DFT results

According to HSE06, LuAlH<sub>4</sub>F<sub>2</sub> in #139 has a volume of 14.0 Å³/atom.

According to r²SCAN, MgIrRuNiC in #47 has a density of states within about 0.2 eV of the Fermi level of 0.801 states/eV per atom, a shear modulus (Hill average) of 104.9 GPa, a Young's modulus (Hill average) of 272.9 GPa, a Poisson's ratio (Hill average) of 0.300, a longitudinal speed of sound in a polycrystal of 5.951 km/s and a transverse speed of sound in a polycrystal of 3.179 km/s.